First-principles data

Pt4Si3Ge (R3m) | GGA-PBEsol | ΔEf -0.53 eV/atom